First-principles data

Q: What does r²SCAN give for MgZnO2 in P3m1?
A: The energy of formation is -2.22 eV/atom.